Compound & Case & Theory & Remark & E$_{seg}$ at the most favorable segregation site, relative to a substitutional site in bulk Cu (negative if bound) [eV] \\
\hline
S at the Σ13 (431)[$\bar{1}$11] STGB in fcc Cu & 1 solute atom per 0.98 nm² & DFT-r2SCAN & this method missed its lab check & -1.09 \\